First-principles data

Ti3HfSi2Ge2 [Pm] ((001)-plane biaxial strain: -2.25%, cell clamped out of plane) was studied in DFT-PBE, where its density of states within about 0.2 eV of the Fermi level equals 0.305 states/eV per atom.
Within DFT-PBEsol, ZrNbN2 [P-6m2] (on the lattice of TiNbN2) is found to have a density of states within about 0.2 eV of the Fermi level of 0.340 states/eV per atom and a mean Fermi velocity of 4.807 10⁵ m/s.
Within rev-vdW-DF2, Si5C3 [Pm] is found to have a density of states within about 0.2 eV of the Fermi level of 0.126 states/eV per atom.
Within DFT-r2SCAN, Ti2LaCsTe6 [P-6m2] is found to have a density of states within about 0.2 eV of the Fermi level of 0.472 states/eV per atom.
GeSn7 [P-43m] (uniaxial strain ∥ [110]: +1.6%) was studied in DFT-r2SCAN, where its density of states within about 0.2 eV of the Fermi level equals 0.057 states/eV per atom, its energy relative to the unstrained cell equals 1.693 meV/atom and its uniaxial stress, positive in tension equals 1.068 GPa.
Within revPBE+D3(BJ), Cu3PSb [P-6m2] (at a pressure of 15 GPa) is found to have a density of states within about 0.2 eV of the Fermi level of 0.615 states/eV per atom.
Within DFT (LDA), CuSr2O4 [I4/mmm] (uniaxial strain ∥ [001]: -1.5%) (remark: doubtful) is found to have a density of states within about 0.2 eV of the Fermi level of 0.429 states/eV per atom.
Cd3Ni3Te4 [Pm] ((010) plane strained biaxially by -1.6%) was studied in r²SCAN+rVV10, where its density of states within about 0.2 eV of the Fermi level equals 0.457 states/eV per atom.
Within DFT-PBE, GeSiCSn [Cm] (+1% uniaxial strain along [001]) is found to have a density of states within about 0.2 eV of the Fermi level of 0.285 states/eV per atom.
Within DFT-PBEsol, Al2Ni3Ti3 [Pm] (uniaxial strain ∥ [001]: +2%) is found to have a density of states within about 0.2 eV of the Fermi level of 0.879 states/eV per atom, an energy relative to the unstrained cell of 3.306 meV/atom and a uniaxial stress, positive in tension of 3.868 GPa.
PdHf2 [I4/mmm] was studied in DFT (LDA), where its density of states within about 0.2 eV of the Fermi level equals 0.566 states/eV per atom and its mean Fermi velocity equals 5.049 10⁵ m/s.
Within WC, Ga2AsSb [P-4m2] (at a pressure of 3 GPa) is found to have a density of states within about 0.2 eV of the Fermi level of 0.382 states/eV per atom.
Within DFT (LDA), GaWPt2 [Fm-3m] is found to have a density of states within about 0.2 eV of the Fermi level of 0.808 states/eV per atom and a mean Fermi velocity of 4.484 10⁵ m/s.
PtSeTe [P3m1] was studied in optB88-vdW, where its density of states within about 0.2 eV of the Fermi level equals 0.338 states/eV per atom, its mean Fermi velocity equals 4.654 10⁵ m/s, its shear modulus (Hill average) equals 23.65 GPa, its Young's modulus (Hill average) equals 60.87 GPa, its elastic constant C11 equals 125.3 GPa and its elastic constant C12 equals 43.75 GPa.
Within DFT-r2SCAN, trigonal platinum dibismuthide [P31m] ((0001)-plane biaxial strain: -3%, cell clamped out of plane) is found to have a density of states within about 0.2 eV of the Fermi level of 0.340 states/eV per atom.
SbB3N4 [P-6m2] was studied in r²SCAN+rVV10, where its density of states within about 0.2 eV of the Fermi level equals 0.282 states/eV per atom.
alpha-tin monoxide ((001) plane strained biaxially by -2.25%) was studied in PBE+rVV10L, where its density of states within about 0.2 eV of the Fermi level equals 0.056 states/eV per atom, its energy relative to the unstrained cell equals 10.12 meV/atom and its mean in-plane stress, positive in tension equals -3.959 GPa.
TiInO3 [R3c] was studied in DFT (LDA), where its density of states within about 0.2 eV of the Fermi level equals 0.551 states/eV per atom.
Within SCAN, PtVHf2Si4 [Pm] (+2% uniaxial deformation along [100], cell otherwise fixed) is found to have a density of states within about 0.2 eV of the Fermi level of 0.496 states/eV per atom.
MoAl [Cmmm] (+4.5% uniaxial strain along [100], other dimensions held) was studied in DFT (LDA), where its density of states within about 0.2 eV of the Fermi level equals 0.671 states/eV per atom.
nickel diantimonide (NiSb2) [Pnnm] ((001) plane strained biaxially by +2.4%) was studied in DFT-PBEsol, where its density of states within about 0.2 eV of the Fermi level equals 0.488 states/eV per atom.
Ge7C [R3] was studied in DFT-PBEsol, where its density of states within about 0.2 eV of the Fermi level equals 0.207 states/eV per atom.
SnAl2PbO6 [P-3m1] was studied in DFT-PBE (remark: doubtful), where its density of states within about 0.2 eV of the Fermi level equals 0.095 states/eV per atom.
Within DFT-PBE, CsCl-type AuMg is found to have a density of states within about 0.2 eV of the Fermi level of 0.273 states/eV per atom, a mean Fermi velocity of 13.04 10⁵ m/s, a shear modulus (Hill average) of 35.33 GPa, a Young's modulus (Hill average) of 92.74 GPa, an elastic constant C11 of 107.8 GPa and an elastic constant C12 of 69.78 GPa.
PdNiSi [F-43m] was studied in rSCAN, where its density of states within about 0.2 eV of the Fermi level equals 0.558 states/eV per atom and its mean Fermi velocity equals 7.239 10⁵ m/s.
Fe7Pd [Cmmm] was studied in DFT-PBE, where its density of states within about 0.2 eV of the Fermi level equals 0.925 states/eV per atom, its spin polarisation near the Fermi level equals 5.17 % and its largest spin moment on one atom equals 2.683 μB.
Within DFT-PBE, Ni4PtFe3Mn2 [P4mm] is found to have a density of states within about 0.2 eV of the Fermi level of 0.793 states/eV per atom, a spin polarisation near the Fermi level of -47.60 % and a largest spin moment on one atom of 3.432 μB.
ThSbTe [P4/nmm] ((001) plane strained biaxially by +0.5%) was studied in r²SCAN+rVV10, where its density of states within about 0.2 eV of the Fermi level equals 0.396 states/eV per atom.
Within DFT-PBEsol, Sr2HfRuO6 [I4/m] is found to have a density of states within about 0.2 eV of the Fermi level of 0.268 states/eV per atom, a spin polarisation near the Fermi level of -93.33 % and a largest spin moment on one atom of 1.384 μB.
Within DFT-PBEsol, VTiCN [P4/mmm] is found to have a density of states within about 0.2 eV of the Fermi level of 0.502 states/eV per atom, a mean Fermi velocity of 4.947 10⁵ m/s, a shear modulus (Hill average) of 216.2 GPa, a Young's modulus (Hill average) of 526.1 GPa, an elastic constant C11 of 606.7 GPa and an elastic constant C12 of 224.6 GPa.
Within DFT-PBE, NiCoIrSi6 [I4mm] (at a pressure of 6 GPa) is found to have a density of states within about 0.2 eV of the Fermi level of 0.284 states/eV per atom.
VHf2S6 [C2/m] ((010) plane strained biaxially by +3.6%) was studied in DFT (LDA), where its density of states within about 0.2 eV of the Fermi level equals 0.478 states/eV per atom, its spin polarisation near the Fermi level equals 89.75 % and its largest spin moment on one atom equals 0.950 μB.